Calculated properties

| Compound | System | Functional | Result |
|---|---|---|---|
| aqueous [Si(C2H2O3)(OH)3]⁻ | trigonal bipyramidal, singlet, ligand bound by 1 alcohol O and 1 carboxyl O; ligand, in any protonation state: glycolate | ωB97M-V/SMD//B3LYP-D4 with no outer waters | intrinsic atomic orbital charge on Si 1.87 e; intrinsic atomic orbital charge on the glycolate ligand -1.26 e; mean intrinsic atomic orbital charge per hydroxide ligand -0.54 e; intrinsic atomic orbital charge on the most positive H 0.405 e |
| [Si(C6H4NO2)(OH)3] (solvent: water) | trigonal bipyramidal, singlet, ligand bound by 1 carboxyl O and 1 ring N; ligand, in any protonation state: picolinate | ωB97M-V/SMD//B3LYP-D4 with no outer waters | intrinsic atomic orbital charge on Si 1.88 e; intrinsic atomic orbital charge on the picolinate ligand -0.33 e; mean intrinsic atomic orbital charge per hydroxide ligand -0.52 e; intrinsic atomic orbital charge on the most positive H 0.415 e |
| aqueous [Si(C2H4NO2)2(OH)3]⁻ | trigonal bipyramidal, singlet, ligand bound by 2 amine N; ligand, in any protonation state: glycinate | ωB97M-V/SMD//B3LYP-D4 with no outer waters | intrinsic atomic orbital charge on Si 1.83 e; mean intrinsic atomic orbital charge per glycinate ligand -0.59 e; mean intrinsic atomic orbital charge per hydroxide ligand -0.55 e; intrinsic atomic orbital charge on the most positive H 0.414 e |
| monoanion [Si(C3H2O4)2(OH)(H2O)]⁻ in water solution | octahedral, singlet, ligand bound by 4 carboxyl O; ligand, in any protonation state: malonate | ωB97M-V/SMD//B3LYP-D4 with no outer waters | intrinsic atomic orbital charge on Si 1.83 e; mean intrinsic atomic orbital charge per malonate ligand -1.26 e; intrinsic atomic orbital charge on the hydroxide ligand -0.54 e; intrinsic atomic orbital charge on the water ligand 0.24 e; intrinsic atomic orbital charge on the most positive H 0.450 e |
| monoanion [Si(C3H4O3)(OH)3]⁻ in water solution | trigonal bipyramidal, singlet, ligand bound by 1 alcohol O and 1 carboxyl O; ligand, in any protonation state: L-lactate | ωB97M-V/SMD//B3LYP-D4 with no outer waters | intrinsic atomic orbital charge on Si 1.87 e; intrinsic atomic orbital charge on the L-lactate ligand -1.25 e; mean intrinsic atomic orbital charge per hydroxide ligand -0.54 e; intrinsic atomic orbital charge on the most positive H 0.404 e |